Simulation summary

Crystal & System & Theory & Remark & Result \\
\hline
In-Ga-Zn oxide (amorphous, 1:2:1 metal atomic ratio) & O atom (bonded to 2 In and 2 Ga; 3.63 Å from the defect) at an O vacancy (charge +2; the missing O was bonded to 2 In, 1 Ga and 1 Zn; nearest metals In at 2.3 Å, In at 2.5 Å, Ga at 2.5 Å, Zn at 2.5 Å and In at 3.3 Å) & HSE06 on r2SCAN geometries & such values missed their lab check; a learned potential made the glass & C_Q (e²qQ/h) of ¹⁷O 2.37 MHz \\
gallium zinc oxide (amorphous, 1 Ga per 5 Zn) & O atom (bonded to 4 Zn; to 5 Zn without the defect; 3.74 Å from the defect) at interstitial H (charge -1; as a hydroxyl; nearest metals Zn at 2.3 Å, Zn at 2.4 Å, Zn at 2.6 Å, Ga at 2.6 Å and Zn at 2.6 Å) & HSE06 on r2SCAN geometries & such values missed their lab check; a learned potential made the glass; metals trap two of the electrons, and in HSE06 such forms are almost never as stable as charge +1; includes a lasting rearrangement of the glass; the sign means little, as η is near 1 & C_Q (e²qQ/h) of ¹⁷O 2.11 MHz \\
amorphous In-Ga-Zn oxide (In:Ga:Zn = 10:1:1) & O atom (neighbours Ga at 1.86 Å (which has 4 O), In at 2.18 Å (5 O), In at 2.41 Å (5 O), In at 2.42 Å (6 O); 2.45 Å from the defect) at interstitial H (charge -1; as H on metal; nearest metals In at 1.9 Å, In at 2.1 Å, Ga at 2.3 Å, Ga at 2.6 Å and In at 2.8 Å) & LAK on r2SCAN geometries & such values missed their lab check; a learned potential made the glass; usually not the lowest form at this charge & C_Q (e²qQ/h) of ¹⁷O 3.53 MHz; quadrupolar asymmetry parameter η_Q 0.63 \\
gallium zinc oxide (amorphous, 2 Ga per 1 Zn) & O atom (bonded to 2 Ga and 2 Zn; 3.98 Å from the defect) at an O vacancy (charge +2; the missing O was bonded to 2 Ga and 1 Zn; nearest metals Ga at 2.1 Å, Zn at 2.1 Å, Ga at 2.5 Å, Zn at 2.8 Å and Ga at 3.1 Å) & LAK on r2SCAN geometries & such values missed their lab check; a learned potential made the glass; includes a lasting rearrangement of the glass & C_Q (e²qQ/h) of ¹⁷O 2.06 MHz \\
In-Ga-Zn oxide (amorphous, 4:1:1 metal atomic ratio) & O atom (bonded to 2 In and 1 Ga; 3.28 Å from the defect) at an O vacancy (charge 0; the missing O was bonded to 2 In, 1 Ga and 1 Zn; nearest metals Zn at 1.7 Å, Ga at 1.7 Å, In at 2.4 Å, In at 2.4 Å and Ga at 3.3 Å) & r²SCAN & such values missed their lab check; a learned potential made the glass & C_Q (e²qQ/h) of ¹⁷O 5.72 MHz; quadrupolar asymmetry parameter η_Q 0.16 \\
In-Ga-Zn oxide (amorphous, 2:1:3 metal atomic ratio) & O atom (bonded to 1 In and 3 Zn; 3.17 Å from the defect) at an O vacancy holding one H (charge +1; as H on metal; the missing O was bonded to 3 In and 1 Zn; nearest metals In at 2.0 Å, In at 2.1 Å, Zn at 2.5 Å, In at 2.6 Å and Zn at 3.2 Å) & LAK on r2SCAN geometries & such values missed their lab check; a learned potential made the glass & C_Q (e²qQ/h) of ¹⁷O -2.56 MHz \\
In-Ga-Zn oxide (amorphous, 1:1:4 metal atomic ratio) & O atom (bonded to 2 In and 2 Zn; 1.67 Å from the defect) at interstitial H (charge +1; as a hydroxyl; nearest metals Zn at 2.4 Å, Zn at 2.4 Å, Zn at 2.4 Å, Zn at 2.6 Å and In at 2.7 Å) & LAK on r2SCAN geometries & such values missed their lab check; a learned potential made the glass; includes a lasting rearrangement of the glass & C_Q (e²qQ/h) of ¹⁷O -1.70 MHz \\
gallium zinc oxide (amorphous, 1 Ga per 1 Zn) & O atom (bonded to 1 Ga and 2 Zn; 2.60 Å from the defect) at interstitial H (charge -1; as H on metal; nearest metals Zn at 1.7 Å, Ga at 1.8 Å, Zn at 2.6 Å, Ga at 2.7 Å and Zn at 2.7 Å) & LAK on r2SCAN geometries & such values missed their lab check; a learned potential made the glass; usually not the lowest form at this charge; the sign means little, as η is near 1 & C_Q (e²qQ/h) of ¹⁷O -3.14 MHz \\